Computed values

| crystal | space group | case | method | result |
|---|---|---|---|---|
| B1 LiCl | - | +2.4% biaxial (110) strain at constant perpendicular cell length | DFT (PBEsol) | electron band mass 0.46 m0 |
| HfSnO₃ | R-3 | +3% (0001) biaxial strain | r2SCAN+rVV10 | theoretical minimum direct band gap 3.597 eV |
| Lu2CoNi2B6 | Cmmm | - | DFT (PBE) | heat of formation -0.59 eV/atom |
| SnNa₂O₂ | P2₁2₁2₁ | - | DFT (PBEsol) | theoretical minimum direct band gap 2.367 eV |